Computed values

We ran GW (G0W0@PBE) on ordered Hf0.25Ti0.75O2 (#10) (-1.5% equibiaxial strain in (100)) and found that its calculated minimum direct energy gap is 3.730 eV.
We ran WC on Na2CuCl3 (#164) (at 12 gigapascals) and found that its calculated minimum direct energy gap is 2.980 eV.
When ordered SnS0.6Se1.4 (#8) (+1.6% equibiaxial strain in (010)) is calculated with B3LYP, the calculated minimum direct energy gap is 1.767 eV.
We ran LDA (VWN) on CdZnSn2O6 (#146) and found that its calculated minimum direct energy gap is 1.272 eV.